Simulation summary

compound, case, method, remark, result
gallium mononitride, "As_N-As_N, net spin 0 μB at charge +2 and 1 μB at charge +1", DFT (r2SCAN), -, generalised configuration coordinate offset ΔQ between the +2 and +1 charge states 3.90 amu^½ Å; maximum displacement of any atom between the q = +2 and q = +1 geometries 0.25 Å
amorphous oxide with a metal composition of In:Ga:Zn = 1:3:2, "O atom (bonded to 1 In, 1 Ga and 2 Zn at 1.95 to 2.13 Å), defect-free, quenched sample 8", HSE06 on r²SCAN geometries, such values missed their lab check; a learned potential made the glass, ¹⁷O quadrupole coupling C_Q (eQV_zz/h) 2.62 MHz
non-crystalline In-Zn oxide of metal composition In:Zn = 1:1, "In atom (bonded to 5 O; 2.90 Å from the defect) at interstitial H (charge -1; as a hydroxyl; nearest metals In at 2.6 Å, Zn at 2.6 Å, In at 2.6 Å, In at 2.9 Å and Zn at 2.9 Å)", LAK on r²SCAN geometries, "such values missed their lab check, which had only other elements; a learned potential made the glass; metals trap two of the electrons, and in HSE06 such forms are almost never as stable as charge +1; includes a lasting rearrangement of the glass", C_Q (e²qQ/h) of ¹¹⁵In 364 MHz
"Ge(110), with one H on each top Ge atom", "etch step (*Ge)(*GeH)GeBr2 + Br(g) → (*Ge)GeBr3 + *GeH• (Br• breaking the Ge-Ge chain bond; once the site has reacted with 1 HBr), 1.36 nm² cell", HSE06-D3(BJ)//r²SCAN+rVV10, not checked against measurements; other bonds change too; without the halogen atom's spin-orbit coupling, reaction energy with the separated reactants as the zero of energy -1.43 eV
reaction of W(OH)2Cl3 with H2O to form W(OH)3Cl2 and HCl in the gas phase, -, PBE0-D3(BJ)//ωB97X-D3(BJ), the same calculation in ωB97M-V missed its lab check on transition metals' reaction enthalpies; strong spin-orbit coupling is left out, ΔH_rxn at 298 K 10.7 kJ/mol
Sn diffusion in bulk Cu, -, DFT (r2SCAN), this method missed its lab check, migration energy of the substitutional tin–copper vacancy complex 0.86 eV
"one Mn atom on free-standing pristine graphene, at 2% biaxial tension", -, rev-vdW-DF2 on r²SCAN+rVV10 geometries, the same calculation in r2SCAN+rVV10 missed its lab check; may not be converged, depth of the deepest binding site below the free-atom energy (positive if bound) 0.33 eV; ETS − E_free atom for penetration through the sheet 6.55 eV
excess Ni atom in non-crystalline LaAlO3, "charge 0, mean over cells", DFT (r2SCAN), a learned potential made the glass, QTAIM charge of Ni at the transition state of migration 0.32 e; M_tot (migration transition state) 0.0 Bohr magnetons; Ni nearest-neighbor distance at the top of the migration barrier 1.92 Å; transition-state strain energy of the glass matrix for migration 0.86 eV